NbN (I41md); r2SCAN meta-GGA; mean energy of the longitudinal polar phonons 68 meV